Simulation summary

## CaLa$_2$CoO$_6$ (P2$_1$/c)
r2SCAN+U results
N$_v$ at room temperature: 1.4e+20 cm^-3
valence-band separation E$_{v1}$ − E$_{v2}$ within the VBM spin channel: 0.02 eV
energy offset to the valence-band maximum of the other spin channel: 0.21 eV

## Rb$_3$Tl$_3$CoF$_8$ (R$\bar{3}$m)
r2SCAN+U results
N$_v$ at room temperature: 9.3e+20 cm^-3
valence-band separation E$_{v1}$ − E$_{v2}$ within the VBM spin channel: 0.00 eV
energy offset to the valence-band maximum of the other spin channel: 0.83 eV

## C8H10N4NiO6S2 (P-1)
r2SCAN+rVV10 results
N$_v$ at room temperature: 5.6e+19 cm^-3
valence-band separation E$_{v1}$ − E$_{v2}$ within the VBM spin channel: 0.18 eV
energy offset to the valence-band maximum of the other spin channel: 0.06 eV

## NaNpO2(OH)2 (P212121)
r2SCAN results
N$_v$ at room temperature: 1.6e+21 cm^-3
valence-band separation E$_{v1}$ − E$_{v2}$ within the VBM spin channel: 0.00 eV
energy offset to the valence-band maximum of the other spin channel: 1.47 eV

## BaCa2PuCl8 (P2/m)
r2SCAN+rVV10 results
N$_v$ at room temperature: 1.1e+21 cm^-3
valence-band separation E$_{v1}$ − E$_{v2}$ within the VBM spin channel: 0.00 eV

## La4Ti5Si4O22 (C2/m)
r2SCAN+U results
N$_v$ at room temperature: 7e+19 cm^-3
valence-band separation E$_{v1}$ − E$_{v2}$ within the VBM spin channel: 0.22 eV
energy offset to the valence-band maximum of the other spin channel: 0.25 eV

## C$_{12}$H$_{30}$Cl$_2$N$_2$NiO$_6$ (P$\bar{1}$)
r2SCAN+rVV10 results
N$_v$ at room temperature: 5.5e+20 cm^-3
valence-band separation E$_{v1}$ − E$_{v2}$ within the VBM spin channel: 0.75 eV
energy offset to the valence-band maximum of the other spin channel: 0.65 eV

## PaPu$_2$O$_8$ (P1)
r2SCAN results
N$_v$ at room temperature: 7.5e+20 cm^-3
valence-band separation E$_{v1}$ − E$_{v2}$ within the VBM spin channel: 0.12 eV
energy offset to the valence-band maximum of the other spin channel: 0.78 eV

## Cu$_3$MgV$_4$O$_{14}$ (P1)
r2SCAN results
N$_v$ at room temperature: 7.8e+20 cm^-3
valence-band separation E$_{v1}$ − E$_{v2}$ within the VBM spin channel: 0.01 eV
energy offset to the valence-band maximum of the other spin channel: 0.05 eV

## NaLi$_2$PbF$_8$ (P2/m)
r2SCAN results
N$_v$ at room temperature: 1.9e+20 cm^-3
valence-band separation E$_{v1}$ − E$_{v2}$ within the VBM spin channel: 0.14 eV
energy offset to the valence-band maximum of the other spin channel: 0.36 eV

## Ca$_5$CoO$_6$ (C2/m)
r2SCAN+U results
N$_v$ at room temperature: 1.1e+20 cm^-3
valence-band separation E$_{v1}$ − E$_{v2}$ within the VBM spin channel: 0.13 eV
energy offset to the valence-band maximum of the other spin channel: 0.12 eV

## Fr$_2$Cu$_3$NiF$_{10}$ (P$\bar{1}$)
r2SCAN+U results
N$_v$ at room temperature: 5.5e+20 cm^-3
valence-band separation E$_{v1}$ − E$_{v2}$ within the VBM spin channel: 0.41 eV
energy offset to the valence-band maximum of the other spin channel: 0.52 eV

## Cr(Se$_2$O$_5$)(SeO$_4$) (Cc)
r2SCAN results
N$_v$ at room temperature: 3.1e+20 cm^-3
valence-band separation E$_{v1}$ − E$_{v2}$ within the VBM spin channel: 0.02 eV
energy offset to the valence-band maximum of the other spin channel: 0.47 eV

## Cl₅FRb₂U (No. 8)
r2SCAN+U results
N$_v$ at room temperature: 6.2e+20 cm^-3
valence-band separation E$_{v1}$ − E$_{v2}$ within the VBM spin channel: 0.08 eV
energy offset to the valence-band maximum of the other spin channel: 1.79 eV

## Rb$_4$KPu$_3$O$_{12}$ (Im$\bar{3}$m)
r2SCAN results
N$_v$ at room temperature: 1.9e+20 cm^-3
valence-band separation E$_{v1}$ − E$_{v2}$ within the VBM spin channel: 0.01 eV
energy offset to the valence-band maximum of the other spin channel: 0.89 eV

## KNiRhBr$_6$ (P312)
r2SCAN+U+rVV10 results
N$_v$ at room temperature: 7.7e+20 cm^-3
valence-band separation E$_{v1}$ − E$_{v2}$ within the VBM spin channel: 0.02 eV
energy offset to the valence-band maximum of the other spin channel: 0.01 eV

## La$_3$BeVS$_7$ (P6$_3$)
r2SCAN results
N$_v$ at room temperature: 1.8e+20 cm^-3
valence-band separation E$_{v1}$ − E$_{v2}$ within the VBM spin channel: 0.03 eV
energy offset to the valence-band maximum of the other spin channel: 0.30 eV

## Fr2RuCl6 (Fm-3m)
r2SCAN+rVV10 results
N$_v$ at room temperature: 1.2e+21 cm^-3
valence-band separation E$_{v1}$ − E$_{v2}$ within the VBM spin channel: 1.16 eV
energy offset to the valence-band maximum of the other spin channel: 0.59 eV

## La$_3$Gd$_5$O$_{12}$ (I2$_1$2$_1$2$_1$)
r2SCAN results
N$_v$ at room temperature: 2.9e+20 cm^-3
valence-band separation E$_{v1}$ − E$_{v2}$ within the VBM spin channel: 0.00 eV
energy offset to the valence-band maximum of the other spin channel: 0.06 eV

## CsAmCl3 (P4/mbm)
r2SCAN+rVV10 results
N$_v$ at room temperature: 1.9e+20 cm^-3
valence-band separation E$_{v1}$ − E$_{v2}$ within the VBM spin channel: 0.00 eV

## MnTaV$_2$O$_8$ (Cmmm)
r2SCAN+U results
N$_v$ at room temperature: 1.1e+20 cm^-3
valence-band separation E$_{v1}$ − E$_{v2}$ within the VBM spin channel: 0.29 eV
energy offset to the valence-band maximum of the other spin channel: 1.02 eV

## CrHfTiO$_6$ (P4$_2$nm)
r2SCAN+U results
N$_v$ at room temperature: 4.7e+19 cm^-3
valence-band separation E$_{v1}$ − E$_{v2}$ within the VBM spin channel: 0.00 eV
energy offset to the valence-band maximum of the other spin channel: 0.20 eV

## U$_2$(PO$_4$)$_3$ (Cc)
r2SCAN+U results
N$_v$ at room temperature: 4.6e+20 cm^-3
valence-band separation E$_{v1}$ − E$_{v2}$ within the VBM spin channel: 0.00 eV
energy offset to the valence-band maximum of the other spin channel: 2.30 eV

## K2PuBr6 (C2/m)
r2SCAN+rVV10 results
N$_v$ at room temperature: 1.8e+20 cm^-3
valence-band separation E$_{v1}$ − E$_{v2}$ within the VBM spin channel: 0.13 eV
energy offset to the valence-band maximum of the other spin channel: 0.39 eV

## CeRhTe (F$\bar{4}$3m)
r2SCAN results
N$_v$ at room temperature: 7e+20 cm^-3
valence-band separation E$_{v1}$ − E$_{v2}$ within the VBM spin channel: 1.29 eV
energy offset to the valence-band maximum of the other spin channel: 0.57 eV

## Gd$_3$(BO$_3$)$_2$F$_3$ (C2/c)
r2SCAN results
N$_v$ at room temperature: 8e+20 cm^-3
valence-band separation E$_{v1}$ − E$_{v2}$ within the VBM spin channel: 0.02 eV
energy offset to the valence-band maximum of the other spin channel: 0.02 eV

## Gd$_3$(SeO$_3$)$_4$F (P6$_3$mc)
r2SCAN results
N$_v$ at room temperature: 6.7e+19 cm^-3
valence-band separation E$_{v1}$ − E$_{v2}$ within the VBM spin channel: 0.04 eV
energy offset to the valence-band maximum of the other spin channel: 0.05 eV

## Rb$_3$TiBr$_6$ (P2$_1$/c)
r2SCAN+U+rVV10 results
N$_v$ at room temperature: 9.3e+20 cm^-3
valence-band separation E$_{v1}$ − E$_{v2}$ within the VBM spin channel: 0.00 eV
energy offset to the valence-band maximum of the other spin channel: 1.07 eV

## CuMg$_{31}$O$_{32}$ (Pm$\bar{3}$m)
r2SCAN results
N$_v$ at room temperature: 5.5e+20 cm^-3
valence-band separation E$_{v1}$ − E$_{v2}$ within the VBM spin channel: 1.20 eV
energy offset to the valence-band maximum of the other spin channel: 0.51 eV

## Mn5(SO3)2(SO4)(OH)4·2H2O (P21/m)
r2SCAN+U results
N$_v$ at room temperature: 8.1e+20 cm^-3
valence-band separation E$_{v1}$ − E$_{v2}$ within the VBM spin channel: 0.00 eV
energy offset to the valence-band maximum of the other spin channel: 0.28 eV

## Fe(H$_2$PO$_2$)$_3$ (R$\bar{3}$)
r2SCAN+rVV10 results
N$_v$ at room temperature: 5.4e+20 cm^-3
valence-band separation E$_{v1}$ − E$_{v2}$ within the VBM spin channel: 0.00 eV
energy offset to the valence-band maximum of the other spin channel: 0.03 eV

## Ag$_5$ZnF$_8$ (I$\bar{4}$)
r2SCAN results
N$_v$ at room temperature: 1.1e+20 cm^-3
valence-band separation E$_{v1}$ − E$_{v2}$ within the VBM spin channel: 0.28 eV
energy offset to the valence-band maximum of the other spin channel: 0.27 eV